Simulation summary

crystal  symmetry  system  observed  theory  remark  result
ZrTaAlC  P-3m1  -  -  PBE  doubtful: it includes the strain energy of another functional's geometry  formation energy per atom -0.62 eV/atom
BaPbO2  Pma2  under uniaxial strain of +3% in the [100] direction  -  rev-vdW-DF2  -  mean atomic volume 20.3 A^3/atom
SnSSe  Cc  +1.6% [010] uniaxial strain, lateral dimensions fixed  -  PBE  -  electron effective mass m* 0.35 m0
Bi2RuFeO6  P4/mmm  at 8 GPa  -  HSEsol  -  largest local magnetic moment (spin contribution) 3.939 Bohr magnetons
Cu2PbSnTe5  P3m1  -  -  LDA  -  formation energy per atom -0.08 eV/atom
GeSi7  Pm  +1.5% shear deformation between [010] and [100]  -  GFN1-xTB (tight binding)  -  theoretical smallest valence-to-conduction band gap at the same k-point 0.396 eV
Au2Cu2InSn  I4mm  +1.12% shear deformation between [110] and [001]  -  r2SCAN  -  avg. NN distance rNN 2.689 Å; min. Sn–1NN distance 2.760 Å; longest Sn–neighbour distance in the first coordination sphere 2.964 Å
AlAs  Fm-3m  constrained to the AlP lattice  unstrained AlAs (zincblende, F-43m): bulk modulus = 77 GPa  PBEsol  -  bulk modulus K 151 GPa
CaHg2P2  I4/mmm  -  -  PBE+D3(BJ)  -  formation energy per atom -0.27 eV/atom
TiVSi2  Immm  -  -  vdW-DF-cx  doubtful: it includes the strain energy of another functional's geometry  formation energy per atom -0.45 eV/atom
InGaTe2  I4/mcm  +1.6% uniaxial strain along [001]  -  PET-OMAD-S (machine-learned potential)  without LO-TO splitting  top zone-centre optical mode 209 cm-1
FeGeSi  Fmmm  -  -  PBEsol  -  mean atomic volume 12.9 A^3/atom
MgCd3Zn4O8  Cm  -  -  r2SCAN  doubtful: it includes the strain energy of another functional's geometry  formation energy per atom -1.59 eV/atom
Au3Ag2Sn  C2/m  +2.4% biaxial strain parallel to (001)  -  LDA  -  mean atomic volume 18.0 A^3/atom
Sr2ZnMoO6  Fm-3m  +2% uniaxial strain along [001], other dimensions held  -  LDA  -  avg. NN distance rNN 2.076 Å; min. O–1NN distance 1.886 Å; longest O–neighbour distance in the first coordination sphere 2.076 Å
CuAlTe2  P3m1  -2% biaxial strain in the (0001) plane  -  PET-OMAD-S (machine-learned potential)  without LO-TO splitting  top zone-centre optical mode 370 cm-1